Task: estimate the PBEsol+DMFT result for a neutral In antisite on the Sc site (InSc) in In₃Ru₂Sc₃ (space group P31m, no. 157) (cell size N_atoms = 24).
Answer: highest long-lived on-site d-electron moment in the paramagnetic (PM) phase 0.098 μ_B and largest unscreened (instantaneous) d-shell local moment 1.461 μ_B

Q: What does TM give for a (101̄0)-oriented surface of Cd₆S₂Se₃Te (space group P31m, no. 157) (19.3 Å thin film)?
A: The EA is 4.36 eV.

Task: estimate the DFT-PBEsol result for the (11-20) surface of LaNiSi2 (space group R-3m) (7.8 Å film).
Answer: electron work function 3.68 eV

Q: What does DFT-r2SCAN give for Ga-site Zn (ZnGa) (site 1 of 2) in GaSc₃O₆ (space group R3̄, no. 148) (on 1 of 4 sublattice sites)?
A: The a is 8.787 Å, the c-axis length is 10.24 Å, the average distance from the impurity site to the 6 nearest atoms is 2.018 Å and the volume change per atom is 0.400 %.

Q: What does HSE03 give for a (1 0 0)-oriented surface of Fe₄YbGe₂ (space group P4₂/mnm, no. 136) (10.6 Å thin film) (remark: doubtful: it includes the strain energy of another functional's geometry)?
A: The specific surface energy is 1.37 J/m².

Q: What does DFT-r2SCAN give for Al-site Zn (ZnAl) (next to 1 As, 1 Ga and 2 P) in Al₃Ga₅P₅As₃ (space group P1, no. 1) (on 1 of 6 sublattice sites)?
A: The substitutional energy is 0.97 eV.

Task: estimate the PET-MAD-S 1.6 (machine-learned potential) result for Ga₂HgPo₄ (space group I4̄2m, no. 121).
Answer: bulk modulus K 31 GPa

Q: What does r2SCAN+SOC give for a neutral Si antisite on the Te site (SiTe) in a sheet of Si₂Te (cell size N_atoms = 24) (remark: doubtful)?
A: The electron work function is 4.19 eV.